Calculated properties

| Crystal | Method | Remark | Result |
|---|---|---|---|
| crystalline W3AlN4 on amorphous ZrO2 with 4.5 O/nm² between them | r²SCAN | a learned potential made the glass; this method failed its lab check | effective work function 4.213 eV |
| amorphous ZrO2 with a crystalline Ti3MoN4 overlayer | r²SCAN | a learned potential made the glass; this method failed its lab check | effective work function 3.652 eV |
| amorphous Al2O3 with a largely disordered BeRe overlayer | r²SCAN | a learned potential made the glass; this method failed its lab check | effective work function 4.196 eV |
| amorphous ZrO2 with a crystalline V3ZrN4 overlayer, with 7 interfacial O atoms per nm² | r²SCAN | a learned potential made the glass; this method failed its lab check | effective work function 5.022 eV |
| amorphous Al2O3 with a crystalline TaTiN2 overlayer, with 7 interfacial O atoms per nm² | r²SCAN | a learned potential made the glass; this method failed its lab check | effective work function 5.564 eV |
| amorphous Al2O3 with a crystalline ZrN overlayer | r²SCAN | a learned potential made the glass; this method failed its lab check | effective work function 3.021 eV |
| amorphous SiO2 with a NbTa overlayer | r²SCAN | a learned potential made the glass | effective work function 4.028 eV; work function of the parted electrode 3.811 eV; unrelaxed work of separation 2.547 J/m² |
| amorphous Al2O3 with a crystalline TaVN2 overlayer, with 2 interfacial O atoms per nm² | r²SCAN | a learned potential made the glass; this method failed its lab check | effective work function 3.974 eV |
| AgW on amorphous HfSiO4 | r²SCAN | a learned potential made the glass; this method failed a lab check: effective work function on HfO₂ | effective work function 4.211 eV |
| amorphous Al2O3 with a crystalline W3Mo overlayer, with 2 interfacial O atoms per nm² | r²SCAN | a learned potential made the glass; this method failed its lab check | effective work function 4.410 eV |
| amorphous HfO2 with a crystalline Ir3Ta overlayer | r²SCAN | a learned potential made the glass; this method failed its lab check | effective work function 4.551 eV |
| largely disordered Zr3Os on amorphous Al2O3 with 4.5 O/nm² between them | r²SCAN | a learned potential made the glass; this method failed its lab check | effective work function 3.737 eV |